Relaxed structures from a DFT study of a Si dangling bond (backed by two Si and one O) near the interface of HfO2 on Si(001)

They can include metastable forms and reference structures, such as a clean host or a free molecule. Learned potentials proposed many of the starting structures, and made any amorphous part.

A reaction's end (H4Hf39O90Si104, charge -1, net moment 1 μB), relaxed in r2SCAN:
237
Lattice="10.8885 0 0 0 10.8885 0 -0.3885 -0.5417 31.6355" pbc="T T T"
O 1.374 9.371 0.128
Si 2.526 8.148 0.34
O 1.215 4.212 0.369
Si 7.65 8.389 0.391
Si 0.194 10.465 0.387
Si 5.332 10.679 0.443
Si 2.408 3.079 0.593
Si 10.704 4.98 0.593
Si 5.849 4.972 0.725
Si 7.421 3.141 0.753
H 0.258 6.3 1.312
Si 1.241 1.303 1.694
Si 9.356 9.482 1.698
Si 3.874 9.424 1.842
Si 6.518 1.305 1.862
Si 4.004 4.109 1.942
Si 6.708 6.796 1.9
Si 9.247 3.937 2.012
Si 1.482 7.085 2.126
Si 8.028 -0.027 3.121
Si 2.584 0.004 3.171
Si 10.748 2.571 3.19
Si 5.284 8.131 3.22
Si 5.237 2.658 3.306
Si 2.627 5.435 3.304
Si 8.06 5.489 3.32
Si 10.663 8.209 3.256
Si 6.676 9.508 4.534
Si 3.882 1.314 4.639
Si 9.36 1.286 4.578
Si 1.199 4.024 4.551
Si 6.645 4.067 4.601
Si 1.185 9.571 4.572
Si 3.949 6.812 4.654
Si 9.417 6.813 4.67
Si 5.305 -0.041 5.927
Si 8.02 2.689 5.93
Si 2.54 8.176 5.939
Si 10.713 -0.021 5.976
Si 2.542 2.7 5.968
Si 5.294 5.421 5.986
Si 10.775 5.405 5.953
Si 8.005 8.17 5.956
Si 1.18 1.35 7.324
Si 6.652 1.328 7.306
Si 3.916 4.057 7.335
Si 9.385 4.053 7.29
Si 1.224 6.78 7.328
Si 6.659 6.803 7.317
Si 3.931 9.505 7.295
Si 9.363 9.501 7.342
Si 2.567 -0.02 8.633
Si 8.034 5.432 8.632
Si 8.001 -0.024 8.691
Si 5.289 2.685 8.671
Si 10.725 2.711 8.675
Si 2.574 5.425 8.704
Si 5.273 8.139 8.662
Si 10.726 8.128 8.68
Si 3.899 1.323 10.024
Si 9.372 1.354 10.032
Si 6.672 4.085 9.987
Si 9.372 6.756 10.045
Si 1.227 9.504 10.003
Si 6.614 9.496 10.041
Si 1.194 4.054 10.057
Si 3.951 6.781 10.056
Si -0.12 -0.006 11.343
Si 5.236 -0.032 11.389
Si 2.556 2.678 11.402
Si 8.026 2.753 11.353
Si 5.32 5.398 11.384
Si 10.739 5.417 11.421
Si 7.96 8.091 11.367
Si 2.575 8.152 11.374
Si 6.587 1.433 12.634
Si 9.368 9.496 12.594
Si 3.954 4.029 12.732
Si 1.263 6.769 12.742
Si 1.204 1.325 12.799
Si 9.378 4.061 12.801
Si 6.639 6.729 12.812
Si 3.893 9.488 12.798
Si 7.998 0.049 13.794
Si 10.702 8.148 13.948
Si 5.28 2.693 14.133
Si 2.666 5.409 14.092
Si 5.231 8.082 14.138
Si 2.551 -0.028 14.191
Si -0.114 2.727 14.168
Si 8.009 5.371 14.204
Si 6.691 9.602 15.141
Si 9.243 1.322 15.293
Si 9.484 6.77 15.403
Si 1.125 9.421 15.422
Si 1.326 4.096 15.517
Si 3.97 1.303 15.569
Si 6.604 4.021 15.603
Si 3.937 6.719 15.637
Si 8.124 8.346 16.409
Si 10.333 10.604 16.536
Si 1.995 7.62 16.643
Si 5.564 -0.016 16.739
Si 0.351 5.873 16.704
Si 7.688 2.289 16.776
Si 2.924 2.968 16.888
Si 5.156 5.2 17.094
O 9.186 9.489 17.194
O 6.643 1.105 17.334
O 7 7.649 17.321
O 4.045 4.018 17.589
O 10.597 0.429 18.008
H 8.388 2.835 17.966
H 2.183 8.06 18.045
O 5.017 9.884 17.961
O -0.012 5.422 18.22
O 2.368 2.337 18.301
O 5.75 5.757 18.526
Hf 5.978 8 19.005
Hf 9.23 10.229 19.283
Hf 0.992 1.396 19.44
O 7.712 8.99 19.401
O 1.672 10.295 19.534
O 3.91 7.885 19.572
Hf 3.677 9.993 19.685
O 10.575 2.841 19.776
O 8.578 6.157 19.839
O 8.086 0.895 19.867
O 4.322 1.059 19.921
O 5.965 3.013 20.017
Hf 10.115 4.864 19.951
Hf 3.929 3.168 20.167
O 10.11 8.747 20.295
Hf 6.821 4.963 20.417
O 2.474 4.559 20.475
O 8.497 3.78 20.632
O 5.481 9.731 20.619
Hf 6.244 0.899 20.749
O 6.512 7.133 20.729
O 10.485 0.38 20.769
O 4.809 5.062 21.034
O 2.079 1.967 21.059
Hf 3.338 6.617 21.126
Hf 8.375 7.851 21.155
Hf 9.208 2.015 21.357
O 0.343 5.281 21.535
Hf 0.857 9.585 21.462
O 1.518 7.649 21.571
O 2.951 10.071 21.623
O 7.613 9.907 21.884
O 7.309 1.945 22.158
O 4.04 2.886 22.22
Hf 1.664 3.811 22.269
O 4.418 7.667 22.323
O 9.136 6.359 22.408
O -0.228 2.828 22.548
O 6.894 4.962 22.472
O 5.244 0.485 22.631
Hf 3.198 0.876 22.722
Hf 5.691 9.119 22.74
O 10.183 8.744 22.848
O 3.038 5.432 22.93
Hf 0.161 6.77 22.989
O 1.07 -0.243 23.249
Hf 5.02 4.524 23.205
O 7.406 7.968 23.234
O 9.214 0.774 23.391
O 2.038 2.26 23.671
Hf 8.616 9.759 23.704
O 0.863 5.044 24.049
Hf 7.827 6.017 24
Hf 0.207 1.481 24.072
Hf 6.776 1.487 24.061
O 1.643 7.724 24.342
O 6.029 3.259 24.371
O 6.654 10.354 24.426
O 3.302 -0.253 24.473
O 5.713 5.991 24.51
O 9.93 6.659 24.825
O 4.955 8.585 24.752
Hf 2.622 5.984 24.951
O 3.66 4.22 25.093
O 8.541 4.423 25.191
Hf 1.658 9.576 25.254
O 0.252 2.86 25.529
O 5.106 1.354 25.569
O 7.978 1.5 25.748
Hf 10.511 4.804 25.744
O 8.848 9.615 25.695
O 0.721 0.4 25.782
O 7.642 7.044 25.831
Hf 4.785 10.281 25.877
Hf 5.666 7.257 26.096
Hf 4.339 2.974 26.43
O 1.406 5.652 26.542
O 3.655 6.82 26.505
Hf 9.405 7.775 26.556
O 0.337 8.715 26.71
Hf 7.762 3.281 26.801
O 3.054 9.494 26.771
O 5.901 4.17 26.887
O 6.232 9.204 27.041
Hf 7.993 -0.138 27.297
Hf 0.463 1.811 27.349
O 9.748 3.355 27.326
O 2.478 2.686 27.36
O 9.877 5.981 27.479
O 4.486 0.33 27.929
O 9.807 0.485 27.855
O 7.076 1.696 28
Hf 2.322 6.65 28.139
O 6.118 6.725 28.115
O 8.888 8.886 28.21
O 1.425 0.216 28.541
O 7.809 4.316 28.693
O 3.656 5.267 28.698
Hf -0.082 9.721 28.694
O 4.712 2.937 28.783
Hf 3.122 9.921 28.797
Hf 5.839 4.877 28.872
Hf 10.046 4.59 28.963
O 1.63 8.461 28.969
O 0.491 2.952 29.096
O 6.938 -0.446 29.184
Hf 2.467 3.613 29.176
O 1.154 5.343 29.161
O 4.396 8.455 29.216
Hf 6.38 8.474 29.182
Hf 5.628 1.153 29.279
O 7.516 7.368 30.498
O 10.203 10.246 30.516
O 4.429 -0.038 30.652
O 2.73 2.443 30.769
O 5.411 4.847 30.797
H 7.299 2.281 30.913
O 9.652 4.946 30.877
O 6.092 9.015 31.578

A reaction's end (H4Hf39O90Si104, charge -1, net moment 1 μB), relaxed in r2SCAN:
237
Lattice="10.8885 0 0 0 10.8885 0 -0.3885 -0.5417 31.6355" pbc="T T T"
O 1.416 9.348 0.124
O 6.563 9.652 0.122
O 1.239 4.152 0.287
Si 2.51 8.077 0.366
Si 7.684 8.415 0.441
Si 0.23 10.434 0.397
Si 5.677 0.076 0.516
Si 2.429 3.05 0.564
Si 5.886 4.946 0.73
Si 0.038 5.214 0.676
Si 7.543 3.193 0.799
H 4.374 10.324 1.106
Si 1.263 1.285 1.7
Si 9.408 9.458 1.736
Si 4.025 4.081 1.932
Si 1.248 6.801 1.934
Si 6.733 6.781 1.904
Si 9.38 4.048 1.981
Si 6.712 1.42 2.065
Si 3.637 9.146 2.109
Si 8.13 -0.052 3.211
Si 10.777 2.591 3.185
Si 10.695 8.117 3.227
Si 2.538 -0.012 3.25
Si 2.626 5.436 3.262
Si 8.086 5.472 3.333
Si 5.336 8.076 3.291
Si 5.241 2.682 3.368
Si 9.433 1.299 4.622
Si 1.247 4.01 4.553
Si 6.666 4.077 4.64
Si 1.158 9.502 4.597
Si 6.707 9.502 4.575
Si 3.901 1.293 4.672
Si 3.944 6.76 4.672
Si 9.422 6.802 4.689
Si 5.324 -0.057 5.96
Si 10.736 -0.051 6.014
Si 2.559 2.684 5.993
Si 8.042 2.679 5.952
Si 5.302 5.404 6.025
Si 10.796 5.385 5.952
Si 2.554 8.146 5.958
Si 8.023 8.153 5.991
Si 1.206 1.325 7.348
Si 6.672 1.318 7.329
Si 9.408 4.043 7.305
Si 1.233 6.756 7.344
Si 6.667 6.792 7.345
Si 3.942 9.482 7.313
Si 3.929 4.034 7.367
Si 9.369 9.49 7.376
Si 8.05 5.417 8.649
Si 2.588 -0.039 8.659
Si 8.009 -0.036 8.721
Si 5.305 2.669 8.698
Si 10.739 2.692 8.689
Si 2.582 5.406 8.726
Si 5.283 8.127 8.688
Si 10.74 8.111 8.699
Si 3.914 1.307 10.047
Si 6.687 4.074 10.005
Si 1.238 9.489 10.021
Si 9.383 1.344 10.051
Si 1.202 4.037 10.075
Si 9.383 6.744 10.063
Si 3.957 6.767 10.075
Si 6.62 9.485 10.066
Si -0.11 -0.019 11.357
Si 5.245 -0.045 11.413
Si 2.566 2.663 11.417
Si 8.037 2.743 11.371
Si -0.141 5.402 11.437
Si 5.33 5.385 11.398
Si 2.582 8.138 11.392
Si 7.969 8.078 11.383
Si 6.593 1.426 12.648
Si 9.374 9.486 12.605
Si 3.962 4.018 12.744
Si 1.21 1.313 12.812
Si 9.385 4.051 12.817
Si 6.645 6.717 12.826
Si 1.269 6.755 12.758
Si 3.897 9.476 12.814
Si 8.002 0.039 13.797
Si 10.706 8.138 13.952
Si 5.284 2.684 14.143
Si 2.673 5.397 14.099
Si 5.236 8.07 14.148
Si 2.554 -0.038 14.201
Si -0.109 2.715 14.178
Si 8.012 5.359 14.214
Si 6.691 9.597 15.143
Si 9.24 1.315 15.295
Si 9.485 6.764 15.404
Si 1.125 9.413 15.425
Si 1.328 4.089 15.521
Si 3.971 1.297 15.574
Si 6.605 4.011 15.612
Si 3.938 6.71 15.644
Si 8.123 8.338 16.404
Si 10.33 10.596 16.526
Si 1.994 7.613 16.641
Si 5.563 -0.021 16.736
Si 0.352 5.871 16.696
Si 7.687 2.279 16.781
Si 2.924 2.963 16.888
Si 5.153 5.192 17.093
O 9.185 9.481 17.189
O 6.642 1.095 17.341
O 7.001 7.641 17.321
O 4.044 4.009 17.603
O 10.588 0.429 17.997
H 8.391 2.825 17.969
H 2.172 8.055 18.043
O 5.008 9.878 17.955
O -0.018 5.421 18.212
O 2.366 2.336 18.304
O 5.747 5.756 18.524
Hf 5.965 8.002 18.991
Hf 9.216 10.229 19.265
Hf 0.975 1.393 19.425
O 7.695 8.996 19.393
O 1.654 10.29 19.52
O 3.893 7.881 19.557
Hf 3.658 9.988 19.669
O 10.56 2.84 19.762
O 8.564 6.164 19.828
O 8.072 0.894 19.854
O 4.3 1.056 19.915
Hf 10.097 4.863 19.931
O 5.944 3.012 20
Hf 3.908 3.168 20.133
O 10.095 8.745 20.274
Hf 6.802 4.966 20.396
O 2.45 4.558 20.456
O 8.476 3.78 20.604
O 5.458 9.729 20.605
Hf 6.227 0.9 20.731
O 6.497 7.143 20.724
O 10.47 0.378 20.758
O 2.058 1.965 21.046
O 4.786 5.064 21.01
Hf 3.31 6.61 21.098
Hf 8.364 7.85 21.14
Hf 9.191 2.018 21.334
Hf 0.835 9.578 21.441
O 0.319 5.277 21.518
O 1.491 7.644 21.551
O 2.927 10.074 21.612
O 7.582 9.912 21.875
O 7.294 1.954 22.131
O 4.018 2.891 22.198
Hf 1.642 3.805 22.25
O 4.391 7.661 22.296
O 6.871 4.974 22.449
O 9.108 6.353 22.399
O -0.25 2.826 22.531
O 5.233 0.491 22.612
Hf 3.192 0.89 22.69
Hf 5.666 9.107 22.709
O 10.145 8.735 22.821
O 3.012 5.428 22.907
Hf 0.133 6.759 22.972
Hf 5 4.528 23.178
O 7.384 7.974 23.233
O 1.027 -0.273 23.251
O 9.186 0.776 23.373
O 2.013 2.251 23.651
Hf 8.592 9.758 23.683
Hf 6.775 1.509 24.038
O 0.835 5.038 24.032
Hf 7.793 6.019 23.988
Hf 0.182 1.48 24.057
O 6.034 3.28 24.332
O 1.616 7.714 24.313
O 3.281 -0.235 24.445
O 6.62 10.374 24.431
O 5.677 6.001 24.485
O 4.933 8.583 24.714
O 9.902 6.659 24.814
Hf 2.599 5.973 24.92
O 3.639 4.214 25.073
O 8.519 4.428 25.164
Hf 1.618 9.582 25.184
O 5.1 1.388 25.546
O 0.212 2.858 25.511
O 7.977 1.529 25.72
Hf 10.477 4.799 25.74
O 8.819 9.61 25.672
O 0.708 0.407 25.768
O 7.606 7.024 25.843
Hf 4.803 10.301 25.807
Hf 5.626 7.261 26.078
Hf 4.309 2.984 26.431
O 1.375 5.621 26.507
O 3.62 6.8 26.491
Hf 9.384 7.766 26.539
O 0.31 8.723 26.667
O 3.056 9.443 26.678
Hf 7.742 3.318 26.788
O 5.876 4.204 26.864
O 6.191 9.205 27.008
Hf 7.986 -0.109 27.252
Hf 0.428 1.827 27.334
O 9.722 3.378 27.321
O 2.435 2.693 27.353
O 9.866 5.989 27.49
O 9.793 0.476 27.845
O 4.446 0.356 27.884
O 7.115 1.74 27.97
Hf 2.241 6.591 28.097
O 6.009 6.772 28.13
O 8.866 8.879 28.193
O 1.396 0.205 28.516
Hf 3.055 9.895 28.609
O 4.684 2.965 28.719
O 7.778 4.364 28.695
O 3.606 5.269 28.713
Hf -0.121 9.709 28.682
Hf 5.789 4.899 28.861
O 1.618 8.421 28.901
Hf 10 4.6 29.014
O 6.955 -0.411 29.11
O 0.445 2.936 29.093
O 1.114 5.314 29.149
Hf 5.629 1.198 29.205
Hf 2.419 3.59 29.187
Hf 6.395 8.522 29.153
O 4.458 8.727 29.389
O 7.469 7.437 30.523
O 10.221 10.198 30.522
O 2.739 2.378 30.731
O 4.798 0.334 30.842
O 5.424 4.793 30.792
O 9.784 5.072 30.929
H 7.362 2.223 30.983

A reaction's end (H4Hf39O90Si104, charge -1, net moment 1 μB), relaxed in r2SCAN:
237
Lattice="10.8885 0 0 0 10.8885 0 -0.3885 -0.5417 31.6355" pbc="T T T"
Si 2.478 8.223 0.227
Si 0.197 10.55 0.345
O 1.246 4.259 0.363
Si 7.646 8.385 0.369
Si 5.31 10.66 0.434
Si 2.401 3.109 0.58
Si 7.481 3.148 0.736
Si 5.892 4.96 0.723
Si 10.833 5.225 0.651
Si 0.952 7.085 1.637
Si 9.356 9.505 1.649
Si 1.234 1.342 1.687
Si 6.542 1.298 1.817
Si 3.829 9.407 1.81
Si 4.069 4.033 1.92
Si 9.318 4.022 1.943
Si 6.718 6.796 1.894
H 2.018 6.208 2.464
Si 2.567 -0.003 3.139
Si 8.033 -0.018 3.077
Si 10.734 2.604 3.156
Si 5.273 8.136 3.179
Si 10.587 8.2 3.202
Si 5.267 2.599 3.292
Si 8.059 5.466 3.301
Si 2.845 5.236 3.452
Si 9.364 1.295 4.542
Si 1.166 9.531 4.505
Si 6.675 9.509 4.493
Si 3.875 1.292 4.618
Si 1.192 3.994 4.558
Si 6.643 4.048 4.579
Si 3.992 6.83 4.668
Si 9.391 6.807 4.651
Si 5.306 -0.055 5.9
Si 10.713 -0.041 5.922
Si 8.024 2.678 5.908
Si 10.773 5.413 5.926
Si 2.525 8.168 5.906
Si 7.989 8.167 5.932
Si 2.549 2.682 5.96
Si 5.306 5.404 5.979
Si 1.179 1.321 7.294
Si 6.651 1.319 7.281
Si 3.917 4.048 7.322
Si 9.392 4.044 7.262
Si 1.222 6.775 7.307
Si 6.664 6.791 7.306
Si 3.931 9.489 7.263
Si 9.361 9.496 7.306
Si 2.572 -0.037 8.612
Si 10.728 2.696 8.645
Si 8.047 5.421 8.615
Si 5.267 8.127 8.641
Si 8.002 -0.033 8.666
Si 5.292 2.677 8.654
Si 2.573 5.415 8.687
Si 10.724 8.126 8.654
Si 3.9 1.314 10.003
Si 9.373 1.347 10.008
Si 1.192 4.041 10.035
Si 6.675 4.078 9.968
Si 3.948 6.773 10.04
Si 9.378 6.751 10.027
Si 1.226 9.495 9.984
Si 6.612 9.485 10.016
Si -0.119 -0.012 11.328
Si 8.029 2.745 11.339
Si 5.237 -0.041 11.375
Si 2.557 2.671 11.387
Si 5.319 5.39 11.37
Si 10.737 5.407 11.406
Si 2.572 8.147 11.363
Si 7.959 8.083 11.352
Si 6.591 1.423 12.622
Si 9.367 9.489 12.58
Si 3.951 4.025 12.721
Si 1.256 6.765 12.728
Si 1.204 1.319 12.787
Si 9.376 4.054 12.791
Si 6.636 6.723 12.801
Si 3.892 9.481 12.786
Si 7.998 0.04 13.798
Si 10.699 8.143 13.951
Si 5.281 2.689 14.129
Si 2.661 5.405 14.09
Si 5.23 8.078 14.134
Si 2.551 -0.036 14.188
Si -0.116 2.72 14.163
Si 8.007 5.365 14.2
Si 6.691 9.591 15.145
Si 9.247 1.314 15.295
Si 9.478 6.764 15.407
Si 1.125 9.416 15.426
Si 1.32 4.09 15.513
Si 3.969 1.3 15.563
Si 6.603 4.018 15.603
Si 3.933 6.718 15.635
Si 8.119 8.339 16.427
Si 10.331 10.597 16.554
Si 5.56 -0.02 16.744
Si 0.344 5.864 16.715
Si 1.992 7.615 16.652
Si 7.69 2.286 16.78
Si 2.917 2.96 16.887
Si 5.15 5.199 17.102
O 9.183 9.482 17.199
O 6.645 1.101 17.326
O 6.988 7.646 17.327
O 4.036 4.014 17.574
O 10.588 0.426 18.018
H 8.391 2.829 17.97
O 5.01 9.887 17.96
H 2.177 8.046 18.056
O -0.014 5.418 18.228
O 2.348 2.326 18.285
O 5.737 5.755 18.531
Hf 5.972 8.001 19.024
Hf 9.223 10.234 19.303
O 7.71 8.988 19.403
Hf 0.99 1.403 19.457
O 1.67 10.299 19.538
O 3.907 7.892 19.577
Hf 3.675 10.003 19.7
O 10.568 2.844 19.778
O 8.576 6.155 19.848
O 8.081 0.903 19.878
O 4.325 1.068 19.92
O 5.968 3.019 20.033
Hf 10.114 4.864 19.971
Hf 3.932 3.176 20.202
O 10.106 8.751 20.31
Hf 6.825 4.962 20.443
O 2.474 4.568 20.483
O 5.484 9.735 20.622
O 8.501 3.782 20.657
O 6.512 7.131 20.737
O 10.481 0.384 20.778
Hf 6.242 0.903 20.767
O 4.809 5.068 21.05
O 2.08 1.977 21.064
Hf 3.335 6.626 21.142
Hf 8.373 7.856 21.173
Hf 9.207 2.014 21.38
O 0.344 5.29 21.547
Hf 0.856 9.591 21.477
O 1.519 7.657 21.579
O 2.951 10.075 21.63
O 7.621 9.907 21.884
O 7.308 1.944 22.18
O 4.035 2.895 22.236
Hf 1.665 3.825 22.289
O 4.422 7.676 22.33
O 9.139 6.367 22.419
O 6.896 4.96 22.492
O 5.236 0.487 22.636
O -0.227 2.84 22.552
Hf 3.188 0.876 22.744
Hf 5.693 9.129 22.759
O 3.032 5.448 22.941
O 10.192 8.756 22.865
Hf 0.164 6.779 23.007
O 1.077 -0.218 23.247
Hf 5.012 4.544 23.225
O 7.409 7.974 23.24
O 9.225 0.779 23.395
O 2.038 2.276 23.682
Hf 8.617 9.768 23.718
Hf 7.837 6.021 24.022
Hf 0.206 1.5 24.088
Hf 6.771 1.494 24.09
O 0.864 5.057 24.067
O 1.644 7.739 24.346
O 5.983 3.254 24.386
O 6.659 10.361 24.419
O 3.302 -0.241 24.483
O 5.726 6.001 24.52
O 9.933 6.668 24.84
O 4.957 8.596 24.76
Hf 2.619 6.008 24.978
O 3.662 4.25 25.103
O 8.545 4.429 25.215
Hf 1.645 9.587 25.272
O 0.255 2.881 25.539
O 5.118 1.345 25.601
O 8.829 9.623 25.706
O 0.728 0.425 25.787
O 7.981 1.513 25.757
Hf 10.521 4.824 25.776
O 7.65 7.058 25.838
Hf 4.763 10.281 25.904
Hf 5.675 7.267 26.106
Hf 4.363 2.994 26.425
O 3.667 6.842 26.517
O 1.415 5.688 26.568
Hf 9.411 7.784 26.578
O 0.316 8.755 26.692
Hf 7.792 3.283 26.84
O 3.032 9.516 26.782
O 5.932 4.174 26.894
O 6.217 9.2 27.053
Hf 7.995 -0.141 27.315
O 9.774 3.377 27.35
Hf 0.472 1.832 27.361
O 2.497 2.696 27.356
O 9.881 5.998 27.507
O 9.808 0.505 27.847
O 4.481 0.316 27.952
O 7.083 1.688 28.017
O 6.129 6.724 28.116
Hf 2.377 6.679 28.187
O 8.896 8.908 28.22
O 1.419 0.238 28.56
O 7.825 4.31 28.722
O 3.693 5.26 28.694
Hf -0.095 9.748 28.718
O 4.73 2.932 28.777
Hf 3.099 9.938 28.831
Hf 5.861 4.876 28.882
O 1.594 8.483 28.94
Hf 10.086 4.611 29.009
O 0.518 2.962 29.11
O 6.921 -0.46 29.195
Hf 2.493 3.619 29.176
O 1.193 5.352 29.168
O 4.326 8.395 29.166
Hf 6.323 8.469 29.191
Hf 5.63 1.15 29.292
O 7.491 7.359 30.475
O 10.117 10.331 30.505
O 4.396 -0.081 30.63
O 2.756 2.448 30.771
O 5.407 4.84 30.8
H 7.313 2.283 30.889
O 9.705 5.026 30.893
O 1.084 9.048 31.614
O 6.053 8.983 31.552

A reaction's end (H4Hf39O90Si104, charge -1, net moment 1 μB), relaxed in r2SCAN:
237
Lattice="10.8885 0 0 0 10.8885 0 -0.3885 -0.5417 31.6355" pbc="T T T"
Si 2.293 8.1 0.169
O 1.19 4.123 0.278
Si 0.055 10.441 0.336
Si 7.558 8.378 0.393
Si 5.248 10.721 0.39
Si 2.389 3.031 0.534
Si 7.446 3.124 0.734
Si 5.826 4.905 0.722
Si 0.008 5.199 0.675
Si 3.503 9.658 1.494
Si 1.212 1.241 1.636
Si 9.259 9.469 1.682
Si 6.489 1.295 1.821
Si 9.317 3.987 1.906
Si 3.956 4.072 1.919
Si 6.742 6.698 1.889
Si 1.209 6.824 1.876
H 4.55 8.691 2.324
Si 7.966 -0.045 3.101
Si 10.709 2.55 3.103
Si 10.623 8.123 3.143
Si 2.509 0.014 3.164
Si 2.558 5.441 3.214
Si 5.207 2.633 3.274
Si 8.087 5.409 3.295
Si 5.448 7.855 3.405
Si 9.337 1.268 4.523
Si 1.182 3.986 4.48
Si 1.136 9.489 4.491
Si 6.669 9.484 4.55
Si 3.864 1.284 4.612
Si 6.626 4.03 4.567
Si 9.393 6.79 4.631
Si 3.877 6.7 4.667
Si 5.271 -0.074 5.911
Si 10.687 -0.073 5.906
Si 2.517 2.675 5.927
Si 8.002 2.652 5.897
Si 10.76 5.368 5.898
Si 2.505 8.14 5.901
Si 7.994 8.134 5.947
Si 5.264 5.353 5.978
Si 9.368 4.026 7.248
Si 1.156 1.305 7.264
Si 6.638 1.29 7.277
Si 3.895 3.998 7.327
Si 1.204 6.734 7.291
Si 6.629 6.764 7.285
Si 3.896 9.467 7.264
Si 9.358 9.47 7.318
Si 2.542 -0.048 8.604
Si 10.711 2.676 8.631
Si 8.014 5.399 8.603
Si 5.251 8.107 8.636
Si 7.991 -0.057 8.668
Si 5.276 2.636 8.661
Si 2.559 5.389 8.681
Si 10.721 8.093 8.656
Si 3.882 1.283 10.008
Si 9.363 1.328 10.004
Si 1.177 4.018 10.027
Si 6.658 4.053 9.965
Si 9.354 6.727 10.015
Si 3.934 6.751 10.034
Si 1.215 9.475 9.982
Si 6.598 9.464 10.014
Si -0.129 -0.03 11.329
Si 8.02 2.728 11.34
Si 5.227 -0.064 11.381
Si 2.545 2.652 11.388
Si 5.309 5.374 11.371
Si 10.723 5.387 11.4
Si 2.567 8.131 11.364
Si 7.947 8.065 11.352
Si 6.584 1.407 12.622
Si 9.356 9.474 12.581
Si 3.939 4.013 12.72
Si 1.242 6.752 12.722
Si 1.197 1.302 12.789
Si 9.367 4.039 12.792
Si 6.628 6.707 12.803
Si 3.887 9.462 12.793
Si 7.992 0.028 13.806
Si 10.693 8.134 13.958
Si 5.277 2.681 14.13
Si 2.651 5.399 14.09
Si 5.229 8.065 14.143
Si 2.549 -0.047 14.192
Si -0.12 2.709 14.166
Si 8.003 5.355 14.206
Si 6.691 9.579 15.155
Si 9.246 1.304 15.299
Si 9.473 6.755 15.415
Si 1.125 9.407 15.432
Si 1.316 4.08 15.515
Si 3.969 1.293 15.563
Si 6.599 4.012 15.608
Si 3.928 6.708 15.638
Si 8.125 8.337 16.442
Si 10.337 10.595 16.566
Si 5.562 -0.021 16.749
Si 0.344 5.855 16.722
Si 1.991 7.606 16.66
Si 7.693 2.284 16.784
Si 2.92 2.956 16.887
Si 5.15 5.198 17.111
O 9.191 9.479 17.208
O 6.647 1.099 17.328
O 6.991 7.648 17.34
O 4.036 4.011 17.572
O 10.596 0.428 18.025
H 8.397 2.828 17.971
O 5.011 9.891 17.964
H 2.179 8.034 18.065
O -0.007 5.418 18.237
O 2.342 2.319 18.274
O 5.735 5.759 18.536
Hf 5.98 8.015 19.04
Hf 9.235 10.244 19.319
O 7.724 8.998 19.409
Hf 1.003 1.414 19.471
O 1.682 10.31 19.548
O 3.916 7.908 19.585
Hf 3.688 10.021 19.713
O 10.581 2.856 19.785
O 8.098 0.918 19.883
O 4.342 1.085 19.924
O 8.595 6.167 19.861
O 5.988 3.033 20.042
Hf 10.131 4.877 19.99
Hf 3.953 3.194 20.224
O 10.119 8.763 20.327
O 2.495 4.587 20.492
Hf 6.844 4.975 20.456
O 5.504 9.748 20.622
O 8.519 3.796 20.67
O 6.528 7.142 20.743
O 10.496 0.396 20.789
Hf 6.259 0.92 20.775
O 2.101 1.999 21.069
O 4.83 5.083 21.063
Hf 3.35 6.642 21.154
Hf 8.388 7.869 21.185
Hf 9.225 2.027 21.393
Hf 0.873 9.609 21.492
O 0.367 5.31 21.561
O 1.538 7.676 21.588
O 2.968 10.094 21.639
O 7.644 9.924 21.889
O 7.327 1.96 22.185
O 4.056 2.915 22.252
Hf 1.687 3.849 22.307
O 4.445 7.695 22.333
O 9.166 6.391 22.435
O 6.923 4.987 22.5
O 5.255 0.501 22.636
O -0.207 2.861 22.557
Hf 3.208 0.896 22.754
Hf 5.712 9.149 22.765
O 10.22 8.781 22.886
O 3.053 5.471 22.954
Hf 0.191 6.8 23.024
Hf 5.038 4.574 23.238
O 7.432 7.995 23.248
O 1.099 -0.188 23.253
O 9.244 0.8 23.403
O 2.058 2.301 23.692
Hf 8.637 9.788 23.729
Hf 7.868 6.041 24.04
Hf 0.225 1.527 24.101
Hf 6.801 1.526 24.103
O 0.891 5.081 24.084
O 6.023 3.29 24.387
O 1.673 7.765 24.352
O 6.68 10.389 24.43
O 3.327 -0.217 24.483
O 5.76 6.028 24.527
O 4.984 8.618 24.757
O 9.966 6.696 24.858
Hf 2.646 6.041 25.004
O 3.699 4.285 25.117
O 8.582 4.46 25.234
Hf 1.664 9.614 25.277
O 0.275 2.911 25.547
O 5.141 1.381 25.581
O 8.851 9.649 25.718
O 0.757 0.457 25.793
O 8.012 1.548 25.764
Hf 10.56 4.859 25.803
O 7.684 7.089 25.849
Hf 4.8 10.312 25.89
Hf 5.707 7.295 26.111
Hf 4.402 3.024 26.434
O 3.701 6.879 26.532
O 1.45 5.73 26.59
Hf 9.45 7.814 26.597
O 0.349 8.788 26.7
O 3.061 9.551 26.772
Hf 7.84 3.313 26.86
O 5.979 4.198 26.907
O 6.229 9.214 27.06
Hf 8.037 -0.125 27.336
Hf 0.5 1.867 27.37
O 2.531 2.729 27.359
O 9.815 3.424 27.37
O 9.912 6.035 27.535
O 4.529 0.356 27.916
O 9.844 0.535 27.852
O 7.147 1.709 28.033
O 6.154 6.747 28.121
Hf 2.444 6.734 28.233
O 8.942 8.943 28.237
O 1.449 0.279 28.564
O 3.737 5.285 28.702
O 4.769 2.96 28.766
O 7.863 4.336 28.755
Hf -0.07 9.783 28.76
Hf 3.124 9.998 28.798
Hf 5.901 4.899 28.899
Hf 10.136 4.659 29.046
O 1.622 8.55 28.964
O 0.556 3 29.111
O 4.286 8.381 29.136
O 6.938 -0.457 29.199
Hf 2.529 3.644 29.18
O 1.24 5.386 29.174
Hf 6.283 8.489 29.193
Hf 5.674 1.186 29.277
O 10.126 -0.439 30.513
O 4.436 -0.044 30.549
O 7.42 7.376 30.495
O 2.787 2.418 30.741
O 5.406 4.836 30.809
H 7.259 2.247 30.883
O 9.796 5.126 30.932
O 0.567 8.595 31.549
O 5.951 8.968 31.595
